Calculations on Al3 O6 Sc1 in R3 with MACE-MPA-0 (machine-learned potential) (remark: without LO-TO splitting) yield an ω_max(Γ) of 708 1/cm.
Calculations on Al1 O4 Sc1 Zn1 in R3m (+2% biaxial strain in the (0001) plane) with DFT-PBEsol yield an energy relative to the unstrained structure of 7.509 meV per atom and a mean biaxial stress (tension positive) of 5.606 GPa.
With DFT-PBE, we obtain for C2 Ge1 Pb2 in R3m (at 6 GPa) a density of states N(E) averaged over approximately EF ± 0.2 eV of 0.302 states/eV per atom.
With DFT-PBE, we obtain for SnGe2Si2 in R3m (at 1 GPa) a ΔV/V0 of -1.582 %.